Calculated properties

formula  space group  case  method  remark  result
ordered SrMg0.5Zn1.5Al2  P-4m2, tetragonal  -  r2SCAN  metallic, and in good metals electrons carry most of the heat  bulk over shear modulus 1.59; longitudinal sound speed 5.07 km/s; transverse sound speed 2.96 km/s; mean sound speed 3.29 km/s; Debye temperature 351 K; minimum lattice thermal conductivity 0.79 W/(m K)
Ba2NpTaO6  C2/m  -  r2SCAN  -  hole mass (at 19° from the normal to the ab plane) 8.1 m_e; hole mass (along b) 25 m_e
VFe4Ir  C2/m  -  r2SCAN  -  mean Bader charge (V) 0.89 e; mean Bader charge (Fe) 0.06 e; mean Bader charge (Ir) -1.15 e
AuDyIn  P-62m, hexagonal  -  r2SCAN  -  mean Bader charge (Dy) 1.63 e; mean Bader charge (Au) -1.63 e; mean Bader charge (In) 0.00 e
Sr6CuAu2  Pnnm  -  r2SCAN  -  nearest neighbours (Sr–Cu) 3.09 Å; nearest neighbours (Sr–Au) 3.11 Å
F2Li2MnO8P2V  P-1, triclinic  -  r2SCAN+U  -  volume 10.9 Å³/atom
Ti5WIn2  I4/mmm  -  r2SCAN  -  calculated band gap 0.00 eV
CrGe2La6Se14  P1, triclinic  -  r2SCAN+rVV10  -  bulk modulus 57 GPa
RuO2  P21/c  99Ru Mössbauer spectrum  r2SCAN  -  isomer shift against Ru metal (Ru) -0.26 mm/s; quadrupole coupling (Ru) 0.81 mm/s; field gradient Vzz (Ru) 10.5 ×10²¹ V/m²; field gradient's asymmetry (Ru) 0.86
CuNb2Se4  P3m1  -  r2SCAN+rVV10  -  colour CIELAB (L*) 68; colour CIELAB (a*) -2; colour CIELAB (b*) -5; colour CIELAB (C*) 5
Zr2NiPdCu2Al2  P-4m2  -  r2SCAN  -  bulk modulus 152 GPa
sulfurous anhydride  Aea2, orthorhombic  -  r2SCAN+rVV10  -  electron effective mass 2.40 m_e